First-principles data

Crystal; Case; Method; Remark; Result
amorphous SiO2 with 4.1 OH per nm²; "diethylzinc adsorbed on a full inhibitor layer of (dimethylamino)trimethylsilane (bound by SiMe3(NMe2) + H* → SiC3H9* + C2H7N; 2.8 per nm²), 1.45 nm² cell"; transition-state theory on HSE06-D3(BJ)//r2SCAN+rVV10; "not checked against measurements; one patch of a glass that a learned potential made; the slab has a lower form; with estimated vibrations"; "Arrhenius activation energy of molecular desorption at 250 °C 0.47 eV; log10 of the rate constant for non-dissociative desorption in s⁻¹ at 150 °C 11.3; log10 of the rate constant for non-dissociative desorption in s⁻¹ at 250 °C 12.4"
bare Ru(0001) surface; "RuO4 adsorbed on a full inhibitor layer of thiophene (bound by thiophene → C4H4S*; 2.5 per nm²), slab cell with a surface area of 1.57 nm²"; transition-state theory on rev-vdW-DF2//r2SCAN+rVV10; "not checked against measurements; with estimated vibrations"; "Arrhenius activation energy of molecular desorption at 250 °C 2.56 eV; log10 of the rate constant for non-dissociative desorption in s⁻¹ at 150 °C -12.7; log10 of the rate constant for non-dissociative desorption in s⁻¹ at 250 °C -6.9; log10 of the rate constant for non-dissociative desorption in s⁻¹ at 350 °C -3.0"
bare W(110) surface; 1-octanethiol adsorbed, slab cell with a surface area of 1.48 nm²; transition-state theory on rev-vdW-DF2//r2SCAN+rVV10; this method missed its lab check on desorption; "Arrhenius activation energy of molecular desorption at 250 °C 2.25 eV; log10 of the rate constant for non-dissociative desorption in s⁻¹ at 150 °C -6.7; log10 of the rate constant for non-dissociative desorption in s⁻¹ at 250 °C -1.5; log10 of the rate constant for non-dissociative desorption in s⁻¹ at 350 °C 1.9; log10 of the rate constant for non-dissociative desorption in s⁻¹ at 450 °C 4.4"
bare Mo(110); "TaCl5 adsorbed on a full inhibitor layer of butanethiol (bound by BuSH → C4H9S* + ½ H2; 5.9 per nm²), 1.54 nm² cell"; transition-state theory on r2SCAN+rVV10; "not checked against measurements; with estimated vibrations"; "Arrhenius activation energy of molecular desorption at 400 °C 0.65 eV; lg(A/s⁻¹) for desorption of the undissociated molecule, T = 400 °C 16.7; log10 of the rate constant for non-dissociative desorption in s⁻¹ at 250 °C 10.4; log10 of the rate constant for non-dissociative desorption in s⁻¹ at 400 °C 11.8; log10 of the rate constant for non-dissociative desorption in s⁻¹ at 550 °C 12.7"
amorphous Si3N4 with 4.3 NH2 and 4.3 NH per nm²; "HfCl4 adsorbed on a full inhibitor layer of butanoic acid (bound by nPrCOOH + NH2* → C4H7O2* + NH3; 4.3 per nm²), 1.16 nm² cell"; transition-state theory on rev-vdW-DF2//r2SCAN+rVV10; "not checked against measurements; one patch of a glass that a learned potential made; the slab has a lower form; with estimated vibrations"; "Arrhenius activation energy of molecular desorption at 250 °C 0.88 eV; log10 of the rate constant for non-dissociative desorption in s⁻¹ at 150 °C 8.3; log10 of the rate constant for non-dissociative desorption in s⁻¹ at 250 °C 10.3; log10 of the rate constant for non-dissociative desorption in s⁻¹ at 350 °C 11.7"
amorphous HfO2 with 6.7 OH per nm²; "dichlorobis(cyclopentadienyl)hafnium adsorbed on a full inhibitor layer of acetylacetone (enol) (bound by Hacac + OH* → C5H7O2* + H2O; 3.3 per nm²), 1.19 nm² cell"; transition-state theory on ωB97M-V//r2SCAN+rVV10; "not checked against measurements; one patch of a glass that a learned potential made; with estimated vibrations"; "Arrhenius activation energy of molecular desorption at 250 °C 0.70 eV; log10 of the rate constant for non-dissociative desorption in s⁻¹ at 150 °C 9.2; log10 of the rate constant for non-dissociative desorption in s⁻¹ at 250 °C 10.9; log10 of the rate constant for non-dissociative desorption in s⁻¹ at 350 °C 11.9"
clean TiN(100); "bis(ethylcyclopentadienyl)ruthenium adsorbed on a full inhibitor layer of 1,3-dimethylimidazol-2-ylidene (bound by IMe → C5H7N2* + ½ H2; 3.4 per nm²), slab cell with a surface area of 1.78 nm²"; transition-state theory on optB88-vdW//r2SCAN+rVV10; "not checked against measurements; its electronic state is in doubt; with estimated vibrations"; "Arrhenius activation energy of molecular desorption at 250 °C 0.86 eV; log10 of the rate constant for non-dissociative desorption in s⁻¹ at 150 °C 7.9; log10 of the rate constant for non-dissociative desorption in s⁻¹ at 250 °C 9.9; log10 of the rate constant for non-dissociative desorption in s⁻¹ at 350 °C 11.2"